DFT results

Crystal	System	Functional	Remark	Result
the reaction Co(iPr-dad)2(g) + 2 SiH4(g) → CoSi2(s) + 6 C2H4(g) + 4 HCN(g) + 6 H2(g)	iPr-dad: 1,4-diisopropyl-1,4-diazabutadiene	ωB97M(2) with measured sublimation enthalpies and rev-vdW-DF2's formation energy of the solid	the same calculation in ωB97M-V missed its lab check	ΔH(298 K) of reaction 7.43 eV
a-InGaZnO (In:Ga:Zn = 3:1:2)	Zn atom (neighbours O at 1.96, 1.96 and 1.97 Å; H at 1.62 Å; nearest metal Ga at 2.91 Å; 1.62 Å from the defect) at an O vacancy holding two H (charge 0; as two H on metals; the missing O was bonded to 1 In and 2 Zn; nearest metals Zn at 2.0 Å, In at 2.0 Å, Zn at 2.3 Å, In at 3.2 Å and Ga at 3.5 Å)	r²SCAN	such values missed their lab check; a learned potential made the glass	⁶⁷Zn quadrupole coupling constant (C_Q) 24.1 MHz; EFG asymmetry parameter η 0.61
Ir(acac)3 adsorbed on Ir(111) precovered with 3.7 CO per nm²	1.61 nm² cell, acac: acetylacetonate	optB88-vdW//rev-vdW-DF2	the same calculation in rev-vdW-DF2 missed its lab check on clean surfaces	ΔE<sub>ads</sub> (negative for stable adsorption) -1.68 eV; shift in adsorption energy vs. the clean surface (positive if weaker) 0.54 eV
Ge(001) 2×1 surface without co-adsorbates	reaction CH2CH(CH3)2* → H* + CH2C(CH3)2(g) (β-hydride elimination; the group's β H atom goes to a surface Ge atom that is two bonds from its site) at the two atoms of one dimer (Ge-CH2CH(CH3)2 and Ge-H), 2.56 nm² simulation cell	rev-vdW-DF2//r2SCAN+rVV10	not checked against measurements	reaction energy including product desorption 1.59 eV; reaction energy with products still adsorbed 0.79 eV; energy of desorption of the gaseous product 0.79 eV